DFT results

dysprosium(III) sulfide (space group Pnma, orthorhombic) was studied in r2SCAN meta-GGA, where its single-crystal elastic constant C11 equals 114 GPa, its single-crystal elastic constant C12 equals 59.5 GPa, its single-crystal elastic constant C13 equals 70.6 GPa, its single-crystal elastic constant C22 equals 171 GPa, its single-crystal elastic constant C23 equals 56.3 GPa and its single-crystal elastic constant C33 equals 133 GPa.
Sr3MgGeN4 (space group Pnna) was studied in r2SCAN meta-GGA, where its single-crystal elastic constant C44 equals 27.6 GPa, its single-crystal elastic constant C55 equals 42.4 GPa and its single-crystal elastic constant C66 equals 41.3 GPa.
Within r2SCAN meta-GGA, the Y-Zn compound YZn11 (space group I41/amd, tetragonal) is found to have a single-crystal elastic constant C11 of 177 GPa, a single-crystal elastic constant C12 of 60.8 GPa, a single-crystal elastic constant C13 of 51.1 GPa, a single-crystal elastic constant C33 of 190 GPa, a single-crystal elastic constant C44 of 49.6 GPa and a single-crystal elastic constant C66 of 45.0 GPa.
Within r2SCAN meta-GGA, the Ba-Sr-Zn compound BaSr2Zn2 (space group C2/c, monoclinic) is found to have a single-crystal elastic constant C11 of 19.4 GPa, a single-crystal elastic constant C12 of 12.7 GPa, a single-crystal elastic constant C13 of 5.8 GPa, a single-crystal elastic constant C22 of 31.4 GPa, a single-crystal elastic constant C23 of 13.9 GPa and a single-crystal elastic constant C33 of 33.5 GPa.
the Ag-Al compound Ag4Al3 (space group Immm, orthorhombic) was studied in r2SCAN meta-GGA, where its single-crystal elastic constant C44 equals 65.6 GPa, its single-crystal elastic constant C55 equals 34.8 GPa and its single-crystal elastic constant C66 equals 45.7 GPa.
Within r2SCAN meta-GGA, AuSbAs2 (space group C2/m, monoclinic) is found to have a single-crystal elastic constant C44 of 43.5 GPa, a single-crystal elastic constant C55 of 46.0 GPa, a single-crystal elastic constant C66 of 33.0 GPa, a single-crystal elastic constant C15 of 32.4 GPa, a single-crystal elastic constant C25 of -18.9 GPa and a single-crystal elastic constant C35 of 9.8 GPa.
Within r2SCAN+rVV10, BaS2F10 (space group C2/c, monoclinic) is found to have a single-crystal elastic constant C46 of 4.8 GPa.
Within r2SCAN meta-GGA, the Ti-Pd-Pt compound Ti2PdPt3 (space group Cmmm, orthorhombic) is found to have a single-crystal elastic constant C11 of 307 GPa, a single-crystal elastic constant C12 of 170 GPa, a single-crystal elastic constant C13 of 189 GPa, a single-crystal elastic constant C22 of 322 GPa, a single-crystal elastic constant C23 of 171 GPa and a single-crystal elastic constant C33 of 328 GPa.